DFT results

Compound; Space group; System; Theory; Calculated band gap [eV]; measured
CsRbK2Ca4Sb4; I4mm; -; SCAN0; 2.9; -
zinc telluride; Pnma; -; PBE0; 2.9; ZnTe (zincblende, F-43m): band gap 2.3 eV
Sn₂STe; P4/mmm; -; HSE06; 0.0; -
Sn3Zn2CdSe3Te3; P31m; -; r2SCAN; 1.3; -
Sn₂SeTe; -; freestanding sheet; HSE12; 0.9; -
Al₂B₆N₅P₃; P3m1; under uniaxial strain of -1% in the [11̄00] direction; HSE06; 0.8; -
TiCu2Al; Fm-3m; +2.4% biaxial strain in the (111) plane, other dimensions held; HSE06; 0.0; -
NaLiGeTeO₆; R3; (0001) biaxial strain, ε = +1%; PBEsol; 2.9; -